Computed values

We ran PBEsol on HSE06 geometries on calcium replacing gallium paired with aluminum replacing gallium in alpha-gallium nitride (charge 0, spin 1/2, about C1 symmetry, nucleus: Ga with 4 N at 1.92 to 1.96 Å, 1.96 Å from the atom with the most spin) (remark: the isotropic part lacks core polarization) and found that its A_iso(⁶⁹Ga) is -56.9 MHz and its ⁶⁹Ga anisotropic hyperfine parameter b (A∥ = a + 2b) is 2.45 MHz.
When technetium replacing gallium in β-gallium(III) oxide [C2/m, monoclinic] (charge +1, spin 3/2, on the Ga site with 6 O at a mean 2.00 Å, about Cs symmetry, nucleus: Ga with 4 O at 1.82 to 1.89 Å, 3.36 Å from the atom with the most spin) is calculated with r²SCAN on HSE06 geometries (remark: the isotropic part lacks core polarization; in a test radical the isotropic part was over 25% off the all-electron value), the A_iso(⁶⁹Ga) is 15.4 MHz and the ⁶⁹Ga anisotropic hyperfine parameter b (A∥ = a + 2b) is 1.09 MHz.
We ran DD-PBE0 on HSE06 geometries on sulfur replacing arsenic paired with a gallium antisite on the arsenic site in zinc-blende gallium arsenide (charge 0, spin 1/2, about C1 symmetry, nucleus: Ga with 1 Ga at 2.43 Å and 3 As at 2.46 to 2.51 Å, 2.43 Å from the atom with the most spin) (remark: sensitive to the k-mesh; the isotropic part lacks core polarization) and found that its A_iso(⁶⁹Ga) is 160 MHz and its ⁶⁹Ga anisotropic hyperfine parameter b (A∥ = a + 2b) is 18.2 MHz.
We ran DD-PBE0 on HSE06 geometries on tungsten replacing indium paired with lithium replacing zinc in monoclinic IGZO (InGaZnO4) [P2/m, monoclinic] (Ga and Zn ordered in rows, charge 0, spin 1, on the In site with 6 O at a mean 2.19 Å, about C1 symmetry, nucleus: Ga with 5 O at 1.84 to 2.17 Å, 3.59 Å from the atom with the most spin) (remark: sensitive to the k-mesh; rough, as it's sensitive to the k-mesh; the isotropic part lacks core polarization) and found that its A_iso(⁶⁹Ga) is 14.3 MHz and its ⁶⁹Ga anisotropic hyperfine parameter b (A∥ = a + 2b) is 0.72 MHz.
When gold replacing gallium in zinc-blende gallium phosphide (charge +1, spin 3/2, about Td symmetry, nucleus: Ga with 4 P at 2.35 to 2.37 Å, 3.85 Å from the atom with the most spin, mean of 12 alike) is calculated with DD-PBE0 on HSE06 geometries (remark: the ground state is unsure; the isotropic part lacks core polarization), the A_iso(⁶⁹Ga) is -5.81 MHz and the ⁶⁹Ga anisotropic hyperfine parameter b (A∥ = a + 2b) is 1.76 MHz.